DFT results

compound & symmetry & system & functional & ionization potential [eV] & observed \\
\hline
cristobalite SiO2 (001) surface & P4_12_12, #92 & 6.9 Å film & DFT (LDA) & 8.20 & SiO2 (amorphous): ionisation energy 9.4 eV \\